Calculated properties

The reaction Si-CH3 + HBr → Si-Br + CH4 of one molecule with one Si-CH3 bond in hydrogenated a-SiCN containing 39 atom % H (Si36N22C28H54 supercell) (attack on Si bonded to 2 N and 2 C, cleaving one typical 1.86 Å bond to C that carries 3 H and 1 Si, at 110°, 110° and 113° to that bond) was studied in transition-state theory on r2SCAN+rVV10 (remark: not checked against measurements; the glass is a bond-switching model; the highest of 2 saddles; no tunnelling or back reaction), where its log10 of the attempt frequency in s⁻¹ at 25 °C, including the zero-point energy factor equals 12.9, its lg k at 400 °C (rate constant k in s⁻¹, reactant molecule already beside the bond) equals 4.4, its log10 per-bond rate (s⁻¹, equilibrated with 1 bar of gas, 400 °C) equals -2.0, its log10 of the attempt frequency in s⁻¹ at 400 °C, including the zero-point energy factor equals 12.7, its lg k at 900 °C (rate constant k in s⁻¹, reactant molecule already beside the bond) equals 7.9 and its log10 per-bond rate (s⁻¹, equilibrated with 1 bar of gas, 900 °C) equals 1.3. Within transition-state theory on r2SCAN+rVV10, the reaction Si-CH3 + H2 → Si-H + CH4 of one molecule with one Si-CH3 bond in methyl-terminated OSG (SiCOH) with Me/Si ≈ 0.67 (Si27C18O45H54 cell) (attack on Si bonded to 3 O and 1 C, cleaving one typical 1.84 Å bond to C that carries 3 H and 1 Si, at 110°, 110° and 111° to that bond) (remark: not checked against measurements; the glass is a bond-switching model; other bonds change too; no tunnelling or back reaction) is found to have a log10 of the attempt frequency in s⁻¹ at 900 °C, including the zero-point energy factor of 8.5.